{"formula": "gas-phase reaction SiCl3(iPr-amd) → SiCl3 + iPr-amd", "case": "iPr-amd: N,N'-diisopropylacetamidinato", "xc": "PBE0-D3(BJ)", "shortest Si-N bond length to the leaving ligand in the reactant [Å]": 1.797, "longest Si-N bond length to the leaving ligand in the reactant [Å]": 1.963, "Σ(Wiberg-Mayer bond orders) to the leaving ligand": 1.10, "net charge on the dissociating ligand in the undissociated reactant from Bader analysis [e]": -0.71, "electronic dissociation energy to unrelaxed fragments [kJ mol⁻¹]": 523}